crystal; case; functional; remark; log10 of the equilibrium fractional coverage by the intact molecule, ignoring reactions (250 °C)
clean TiN(100) surface; "(2,4-dimethylpentadienyl)(ethylcyclopentadienyl)ruthenium adsorbed on a full inhibitor layer of acetylacetone (enol) (bound by Hacac → C5H7O2* + ½ H2; 3.4 per nm²), less one molecule per cell,, supercell area 1.78 nm², p_gas = 10 Pa"; transition-state theory on rev-vdW-DF2//r2SCAN+rVV10; "not checked against measurements; its electronic state is in doubt; with estimated vibrations"; -11.1